First-principles data

According to DFT (r2SCAN), an In atom (bonded to 4 O and 1 H; to 5 O without the defect; 2.19 Å from the defect) at an O vacancy holding two H (charge 0; as two H on metals; the missing O was bonded to 1 In, 1 Ga and 1 Zn; nearest metals Ga at 1.8 Å, Zn at 2.2 Å, In at 2.3 Å, Zn at 2.8 Å and Ga at 3.6 Å) in glassy InGaZnO$_{4}$ (remark: such values missed their lab check, which had only other elements; a learned potential made the glass; includes a lasting rearrangement of the glass) has a quadrupole coupling C_Q of ¹¹⁵In of -362 MHz and a field-gradient asymmetry η of 0.39.